Calculated properties

According to DFT-PBEsol, scandium nickel silicide (Sc2Ni2Si) [Immm, no. 71] has a bulk elastic modulus of 133 GPa. According to MACE-MPA-0 (machine-learned potential), the Fe-Ru-Co-Ni compound Fe2Ru3Co4Ni [Pm, no. 6] has a bulk elastic modulus of 213 GPa.